[r²SCAN ΔSCF on r²SCAN+rVV10 geometries] dimerized Si(100) (2×1) with a monolayer of H, one on each dimer atom, C atom (in C13H17HfO; bonded to 3 H and C; 6.1 Å above the adsorbate-free surface's top heavy atom) of the adsorbed product of the step Si-H* + Hf(MeCp)2Me(OMe) → Si-Hf(MeCp)2(OMe)* + CH4, θ = 0.85 nm⁻² (remark: not checked against measurements; the product may have lower forms): core-level C 1s binding-energy shift (relative to C bonded to 3 H and C in gaseous Hf(MeCp)2Me(OMe)) = 0.26 eV, initial-state part of the C 1s shift (relative to C bonded to 3 H and C in gaseous Hf(MeCp)2Me(OMe)) = 1.27 eV, final-state (screening) part of the C 1s shift (relative to C bonded to 3 H and C in gaseous Hf(MeCp)2Me(OMe)) = -1.01 eV